* Mo (molybdenum) (space group Im-3m), substitutional-interstitial Mn-N pair (Mn on the Mo site), 108-site supercell, 2.16 Å apart, sharing 4 host neighbours, N beside 5 Mo: RPBE on rescaled r2SCAN geometries (remark: not checked against measurements; the functionals find different magnetic states; the interaction reaches far, so further shells and periodic images may matter) binding energy (positive for attraction) 0.142 eV